Simulation summary

With r2SCAN+rVV10, we obtain for the band of the C-H stretch of CH3 bonded to N (the highest in wavenumber of 3 such; 2 modes per cell) at the reacting site after the step SiMe3* → SiMe2* + Me* (earlier: SiMe3(NMe2) dissociates at its bond to NMe2) on bare Ru(0001) (1.0 nm² cell) (remark: the product may have lower forms) a mean length of the stretching bonds of 1.100 Å and a Cartesian force constant between the bond's two atoms (along the bond) of 27.9 eV/Å². With r2SCAN+rVV10, we obtain for the band of the O-H stretch of OH bonded to Hf and O (one mode per cell) at the reacting site after the step O-HfCl3* + H2O2 → O-HfCl2(OOH)* + HCl (earlier: HfCl4 binds at O-H and loses Cl as HCl) on hydroxylated α-cristobalite SiO2(101) (single silanols, 4.9 OH/nm²) (cell area 1.6 nm²) (remark: the product may have lower forms) a mean length of the stretching bonds of 0.973 Å and a Cartesian force constant between the bond's two atoms (along the bond) of 46.4 eV/Å². With rev-vdW-DF2, we obtain for the band of the O-H stretch of hydrogen-bonded OH bonded to Al and In (one mode per cell) at the reacting site before the step O-AlCl2* + H2O → O-AlCl(OH)* + HCl (earlier: AlCl3 monomer binds at O-H and loses Cl as HCl) on amorphous InGaZnO4 surface carrying 6.9 × 10¹⁴ OH/cm² (cell area 1.2 nm²) (remark: one small patch, and a learned potential made the glass) a mean length of the stretching bonds of 1.012 Å. With r2SCAN+rVV10, we obtain for the band of the N-H stretch of NH bonded to three Al (one mode per cell) at the reacting site before the step N-H* + N-Hf(NH2)3* → (N)2Hf(NH2)2* + NH3 (earlier: HfCl4 binds at N-H and loses Cl as HCl, then NH3 replaces the grafted group's Cl with NH2, releasing HCl (three times)) on AlN(10-10), with one NH2 on each top Al and one H on each top N (0.9 nm² cell) a mean length of the stretching bonds of 1.023 Å and a Cartesian force constant between the bond's two atoms (along the bond) of 38.5 eV/Å².